According to SevenNet-l3i5 (machine-learned potential), the (11-20) surface of SrMg2P2 (P-3m1) (12.8 Å film) has a γ_surf of 0.77 J/m^2.